DFT results

Sr2MgSn3 [Cm] by HSE06 hybrid DFT → calculated bandgap energy 0.0 eV
Ti2Nb5 [R-3m] by r2SCAN meta-GGA → calculated bandgap energy 0.0 eV
VNi5 [C2/m], on the lattice of TiNi5 by DFT (PBEsol) → calculated bandgap energy 0.0 eV
LiNbRhIn [F-43m] by rSCAN → calculated bandgap energy 0.7 eV
Ba2CaSn2O7 [I4/mmm], at 10 GPa by SCAN → calculated bandgap energy 3.7 eV
Mn4NiC2As [P-6m2], +0.8% biaxial strain in the (11-20) plane by HISS → calculated bandgap energy 0.0 eV
HfSn2S6 [P-31m] by evGW0@r2SCAN → calculated bandgap energy 1.8 eV
Co2P2O7 [C2/m] by DFT (PBEsol) → calculated bandgap energy 0.0 eV
C18H12N2S2 [P-1], at 8 GPa by SCC-DFTB+LJ (tight binding) → calculated bandgap energy 0.0 eV
Hf3VFe4 [P4/mmm] by PBEsol+DMFT → calculated bandgap energy 0.0 eV
PtCu6 [R-3] by HSE06 hybrid DFT → calculated bandgap energy 0.0 eV
Ag2HgSiS4 [Pmn21] by evGW0@r2SCAN → calculated bandgap energy 1.7 eV
AuAgPd2In2 [P3m1], +3% biaxial strain in the (0001) plane, other dimensions held by r2SCAN meta-GGA → calculated bandgap energy 0.0 eV
SrLiZnAs2 [I-4m2] by MS-B86bl → calculated bandgap energy 0.0 eV
AgAlGeO4 [I-4], +1.2% biaxial strain in the (001) plane by HLE17 → calculated bandgap energy 1.8 eV
Ti2Ag [I4/mmm] by DFT-LDA → calculated bandgap energy 0.0 eV
NiAl3 [Pmmm], +0.8% biaxial strain in the (001) plane by SCAN → calculated bandgap energy 0.0 eV [experiment: unstrained NiAl3 (Pnma): band gap = 0 eV (metallic, no gap)]
C4H6AuF6N2P [Pa-3], -2% uniaxial strain along [110] by HSE06+D3(BJ) (remark: doubtful: the cells may differ in a second way, such as a distortion that only some of them made, so their differences needn't come from the stated change) → calculated bandgap energy 5.9 eV
C2H4N4 [Cc] by HSE06+D3(BJ) → calculated bandgap energy 6.5 eV
MgTiRh4Zn2 [P4/mmm] by r2SCAN meta-GGA → calculated bandgap energy 0.0 eV
LaMnSi2 [Cmcm] by DFT-LDA → calculated bandgap energy 0.0 eV
TaCrW2C3 [R3m], at 6 GPa by MGGAC → calculated bandgap energy 0.0 eV
ZnSe2 [Fm-3m] by DFT (PBEsol) → calculated bandgap energy 0.0 eV
CaCu5AlGa [Cmcm] by DFT (PBEsol) → calculated bandgap energy 0.0 eV